Calculated properties

formula  system  theory  remark  result
amorphous In-Ga-Zn oxide (In:Ga:Zn = 3:1:1)  O vacancy (charge +1; the missing O was bonded to 2 In and 1 Ga; nearest metals In at 1.7 Å, Ga at 2.0 Å, In at 2.3 Å, In at 3.0 Å and In at 3.4 Å)  LAK on r2SCAN geometries  not checked against measurements; a learned potential made the glass; it may ionize in a larger cell; this form is never the stable one in HSE06  rms EPR linewidth ΔB_rms (whole pattern, In, Ga and H hyperfine structure) 157.9 mT; rms EPR linewidth ΔB_rms (whole pattern, In, Ga and H hyperfine structure, top-contributing nucleus left out) 29.2 mT; spin delocalization (participation ratio, fraction of the ~170-atom cell) 0.068
bare Mo(110)  reaction toluidine → C7H8N* + H* (by C-H scission; toluidine = p-toluidine), 1.12 nm² cell, gas at 10 Pa  transition-state theory on r2SCAN+rVV10  this method missed its lab check on sticking probabilities  Arrhenius activation energy of the reaction from the adsorbed state at 250 °C 0.34 eV; log10(ν / s⁻¹) of the reaction out of the adsorbed state at 250 °C 12.6; decadic logarithm of the rate coefficient in s⁻¹ for reaction out of the adsorbed state at 250 °C 9.4; base-10 logarithm of the reverse rate coefficient in s⁻¹ at 250 °C 0.9; log10 of the fraction of impinging molecules that react at 250 °C 0.0